Calculated properties

* bixbyite Y2O3, F dopant on an O site adjacent to a Zr dopant on an Y site, charge -1, spin 1/2, on the Y site with 6 O at a mean 2.28 Å, about C1 symmetry, nucleus: Y with 5 O at 2.22 to 2.35 Å and 1 F at 2.31 Å, with the most spin: DD-PBE0 on HSE06 geometries (remark: hardly checked against measurements for such a metal; the orbital term is left out, and may be large; the isotropic part lacks core polarization) A_iso(⁸⁹Y) -53.3 MHz, axial component b of the ⁸⁹Y hyperfine tensor (where A∥ = a + 2b) -2.99 MHz
* an O vacancy with 2 N in place of 2 O beside it near the interface of amorphous HfO2 on amorphous In2O3, 2.4 Å into the amorphous In2O3 from interface 1: HISS (remark: one site in one model; shallow levels aren't counted; the defect moves or rebonds away from this site; includes a wider rearrangement of the stack; a more oxidized form may be more stable) stable charge state at the VBM of amorphous In2O3 6 e
* the aqueous cleavage of the Si-Si bond of SiH(SiH3)2-SiH3 (a cluster model of silicon) by HF, 4 further explicit waters, etchant at 1 mol/L, associative path: ωB97M-V/C-PCM//B3LYP-D4 (remark: this method missed its lab check) effective activation Gibbs energy at 25 °C (maximum rise above the lowest preceding minimum, reactants included) 128.5 kJ/mol, log₁₀(k_TST/s⁻¹) per bond (25 °C, [etchant] = 1 M) -9.7
* reaction Ru(acac)2(CO)2* → Ru(acac)2(CO)* + CO* on Ru(0001) precovered with 3.8 NH per nm², 1.59 nm² cell, acac: acetylacetonate: harmonic transition-state theory on rev-vdW-DF2 (remark: this method missed its lab check on clean surfaces' barriers; any barrier to entering the layer is left out; may be too fast, as any rise to the separated fragments isn't counted) log10 of the reactive sticking coefficient at 300 °C, neglecting site blocking by the layer 0.0
* the gas-phase dissociation SiF3(hmds)⁻ → SiF3 + hmds⁻, hmds: bis(trimethylsilyl)amido: ωB97M-V//ωB97X-D3(BJ) (remark: not checked against measurements; the ion is at best metastable; a dipole-bound anion wouldn't show in this basis) dissociation energy (T = 0 K) 2.04 eV
* C [Fd-3m], Mg on C's site next to a vacancy of C, charge -1, spin 3/2, about C2h symmetry, nucleus: C with 4 C at 1.53 to 1.55 Å, 2.41 Å from the atom with the most spin, mean of 4 alike, the higher in isotropic coupling's size of 2 such: r²SCAN on HSE06 geometries (remark: the ground state is unsure) spin-up minus spin-down electron count in the atom's Voronoi cell 0.027 electrons
* Rh(100) with adsorbed CCO: r²SCAN+rVV10//rev-vdW-DF2 (remark: the same calculation in rev-vdW-DF2 missed its lab check) formation energy referenced to gas-phase CH4, H2O and H2 2.63 eV
* layered hexagonal Zn0.67Mg0.33O (layers constrained to be planar) doped with 8.33% Li on the cation sublattice and charge-compensated by 4.17% vacancies on the O sublattice, zero stress, one Zn28Mg16Li4O46 special quasirandom structure (SQS): r²SCAN+rVV10 effective coordination number (ECN) of O 4.6, average length of bonds to O 2.020 angstrom
* reaction [Y(C4H4O6)(H2O)5]⁺(aq) ⇌ [Y(C4H3O6)(H2O)5](aq) + H⁺(aq), ligand, in any protonation state: L-tartrate: r²SCAN-D4/SMD//B3LYP-D4 with 12 explicit outer waters (remark: the same calculation in ωB97M-V/SMD missed its lab check; the method's mean absolute error on like measurements is 2.6 log units) dissociation constant (pKa, 25 °C) 5.3
* non-crystalline In–Ga–Zn oxide with [In]:[Ga]:[Zn] = 5:1:3, O atom (neighbours Zn at 1.98 Å (which has 4 O), In at 2.19 Å (5 O), In at 2.30 Å (4 O), In at 2.34 Å (6 O); 3.65 Å from the defect) at an O vacancy (charge 0; the missing O was bonded to 2 In and 2 Zn; nearest metals Zn at 1.5 Å, In at 1.9 Å, In at 2.0 Å, Zn at 2.9 Å and Zn at 3.5 Å): DFT-r2SCAN (remark: such values missed their lab check; a learned potential made the glass; the structure isn't a minimum in HSE06; the sign means little, as η is near 1) NQCC C_Q for ¹⁷O 3.00 MHz, asymmetry parameter η of the electric field gradient tensor 0.91
* amorphous Si2N2O surface bearing 1.7 NH2 groups, 3.4 OH groups and 3.4 NH groups per square nanometer, etch step (*N)(*O)2SiF + HF(g) + H2O(g) → (*N)(*O)SiF2 + *OH + H2O(g) (HF breaking the Si-O back bond, with H2O as the proton's relay), Si site, starting neighbours F 1.59 Å, O 1.62 Å, O 1.62 Å, N 1.70 Å, the 1.62 Å bond breaks, 1.18 nm² surface cell: r²SCAN+rVV10 (remark: its edge-sharing tetrahedra may be unusually reactive; one patch of a glass that a learned potential made; one site of one small amorphous model; the surface is metastable, as it has a lower form) slab HOMO energy vs. vacuum after reaction, with any gas-phase product removed -5.76 eV, lowest unoccupied energy level of the slab relative to vacuum after the reaction step and removal of any gaseous product -1.33 eV, change in outward dipole moment per cell after the reaction step and removal of any gaseous product, relative to the surface before the step 0.14 e Å
* OsAl [Pm-3m], free-standing (100) slab, 0.75 nm thick,, thickness 5 atomic layers, two Al-terminated surfaces, T = 300 K, I ∥ [010]: PBEsol on rescaled r²SCAN geometries (remark: not checked against measurements) G_ball/W (ΔE_F = -0.2 eV) 7.55 G₀/nm, G_ball/W (ΔE_F = -0.1 eV) 6.28 G₀/nm, G_ball/W (ΔE_F = +0.1 eV) 5.16 G₀/nm, G_ball/W (ΔE_F = +0.2 eV) 4.57 G₀/nm
* reaction NH* → H* + N* on Al/Co-terminated CoAl(110) precovered with 6.6 AlCl per nm², surface cell area 0.91 nm²: rev-vdW-DF2 (remark: not checked against measurements) surface reaction energy ΔE, each adsorbate in its own cell 0.09 eV
* gaseous AsOCl3, name: trichlorooxoarsenic: binary-encounter-Bethe (BEB) theory on G0W0 levels//ωB97X-D3(BJ) (remark: not checked against measurements) Maxwellian EII rate coefficient at kT_e = 2 eV 1.7e-16 m³/s, Maxwellian EII rate coefficient at kT_e = 3 eV 1.9e-15 m³/s, Maxwellian EII rate coefficient at kT_e = 5 eV 1.5e-14 m³/s, Maxwellian EII rate coefficient at kT_e = 10 eV 9.1e-14 m³/s
* amorphous SiO2 with surface densities of 2.1 OSi(CH3)3 and 2.1 OH per nm², C atom (in C2HF3O2; bonded to 2 O and C, and to C of the surface) of reacted CF3COOH (turned into C3H4F3O2 (with CH3 from the slab, on Si)), surface concentration Γ = 0.69 nm⁻²: HSE06 ΔSCF on r²SCAN+rVV10 geometries (remark: not checked against measurements; one small patch, and a learned potential made the glass; the surface is metastable, as it has a lower form; other products may be lower) C 1s binding energy shift relative to C bonded to 2 O and C in gas-phase CF3COOH -3.04 eV
* MgZnSe2 [P-4m2], P dopant on a Se site, chemically ordered alloy: DFT-HSE06 (remark: not checked against measurements) zero-phonon energy for electron capture at a centre of charge 0 1.93 eV, Franck-Condon shift d_FC for capture of an electron by a center of charge 0 0.52 eV, average phonon energy for electron capture in charge state 0 33 meV, lower limit on the Huang–Rhys factor for electron capture by a center of charge 0 15.7, configuration-coordinate crossing-point barrier for electron capture by the 0 charge state 0.95 eV, PL band maximum ħω_max for radiative capture of a CBM electron in charge state 0 1.41 eV